First-principles data

Compound & Symmetry & experimental value & Functional & Remark & Volumetric mass density [g cm⁻³] \\
\hline
Ce$_3$Si$_2$S$_8$I & C2/c, #15 & density 4.201 g/cm³ (monoclinic, calculated from X-ray cell) & r2SCAN & - & 4.16 \\
Ge$_3$AsTe$_4$ & Imm2, #44 & - & r2SCAN+rVV10 & - & 6.40 \\
As$_3$Se$_4$ & C2/m, #12 & - & r2SCAN+rVV10 & elastically unstable & 5.54 \\
NiRh4ZnIn2 & P4/mmm & - & r2SCAN & - & 10.8 \\
Heusler Pd2TiSn & Fm-3m & - & r2SCAN & elastically unstable & 9.53 \\
GaIn$_3$Sr & I4mm, #107 & - & r2SCAN & - & 6.19 \\
In$_2$Ru$_3$La$_5$ & I2$_1$3, #199 & - & r2SCAN & - & 7.84 \\
InNi$_4$Sr$_2$Sb$_3$ & P$\bar{4}$m2, #115 & - & r2SCAN & - & 7.22 \\
RhY$_3$O & Cmcm, #63 & - & r2SCAN & - & 6.30 \\
AuAgCs$_2$Cl$_6$ & Fm$\bar{3}$m, #225 & - & r2SCAN+rVV10 & - & 4.88 \\
RuYLa$_2$ & Pnma, #62 & - & r2SCAN & - & 6.58 \\
RePuB$_4$ & Pbam, #55 & - & r2SCAN & - & 12.6 \\